Simulation summary

C13H12ClNO2 in P-1, #2
functional: r2SCAN+rVV10
formation enthalpy: -0.18 eV/atom

cesium promethium plutonium sulfide (Cs2Pm2PuS6) in C2/m, #12
functional: r2SCAN+rVV10
formation enthalpy: -2.04 eV/atom